Rb$_2$MnFeC$_6$N$_6$ (space group Fm$\bar{3}$m), +1% uniaxial deformation along [111], cell otherwise fixed / PET-OMat-S (machine-learned potential) / energy relative to the unstrained cell: 0.480 meV/atom / uniaxial stress, positive in tension: 0.982 GPa
Mo$_4$GaTe$_4$Se$_4$ (space group F$\bar{4}$3m), (001) plane strained biaxially by -0.75% / TM (remark: doubtful: the smearing may have much effect on the result) / spin polarisation near the Fermi level: -12.03 % / largest spin moment on one atom: 0.190 μB
PbMn$_2$S$_6$ (space group P$\bar{3}$1m) / HSE06 (remark: not the ground state) / density of states within about 0.2 eV of the Fermi level: 0.275 states/eV per atom / spin polarisation near the Fermi level: 63.51 % / largest spin moment on one atom: 3.502 μB
Ta$_4$IrRhCo$_2$ (space group Amm2), using the Zr$_4$IrRhCo$_2$ cell parameters / HSE06 / density of states within about 0.2 eV of the Fermi level: 0.441 states/eV per atom / spin polarisation near the Fermi level: 21.46 % / largest spin moment on one atom: 1.946 μB
VCu (space group P4/mmm), using the VRh cell parameters / HSE06 / theoretical band gap: 0.00 eV
Rh$_2$BiAsS$_2$ (space group P2$_1$) / PET-OMat-S (machine-learned potential) / shear modulus (Hill average): 63.86 GPa / Young's modulus (Hill average): 162.2 GPa / Poisson's ratio (Hill average): 0.270 / longitudinal speed of sound in a polycrystal: 4.930 km/s / transverse speed of sound in a polycrystal: 2.768 km/s / elastic Debye temperature: 347.4 K
Sn$_3$S$_2$Se$_2$Te$_2$ (space group P$\bar{3}$m1), P3m1-type order, 17% pairs of dissimilar atoms / HSE06+D3(BJ) (remark: doubtful: it includes the strain energy of another functional's geometry) / energy of formation: -0.32 eV/atom
MnCo2Pb (space group Fm-3m), +0.75% uniaxial strain along [001] / PBEsol+DMFT / largest lasting moment of a d shell in the paramagnet: 3.590 μB / largest instantaneous moment of a d shell: 3.731 μB
BaCuBiS$_3$ (space group P2$_1$/m), ε_[010] = +0.75%, uniaxial / r2SCAN / theoretical band gap: 1.10 eV
Li$_{14}$P$_2$N$_6$O$_3$ (space group P$\bar{3}$), +2.4% biaxial strain in (0001), no Poisson relaxation / r2SCAN / energy relative to the unstrained cell: 5.709 meV/atom / mean in-plane stress, positive in tension: 5.181 GPa
La$_2$Pt$_3$In$_3$ (space group Amm2) / r2SCAN / volume: 23.4 Å³/atom
EuNi$_4$Sb$_2$ (space group R$\bar{3}$m) / PBEsol / net moment: 0.99 μB/atom
MoCo$_2$CuAl$_4$ (space group R$\bar{3}$m) / r2SCAN / theoretical band gap: 0.00 eV
MnAu4Mg3 (space group I4/mmm), +2.25% biaxial strain in the (001) plane, other dimensions held / PBEsol / mean distance to the nearest neighbour: 2.814 Å / shortest distance from Au to its first shell of neighbours: 2.805 Å / longest distance from Au to its first shell of neighbours: 3.331 Å
La$_2$Pd$_4$Al$_3$Si (space group P$\bar{4}$m2) / OFR2 (remark: doubtful: it includes the strain energy of another functional's geometry) / energy of formation: -0.87 eV/atom
LiZnCdGaSe$_4$ (space group I$\bar{4}$), +2.25% biaxial strain in (110), no Poisson relaxation / GLLB-SC / hole mass (harmonic mean over directions): 0.401 m_e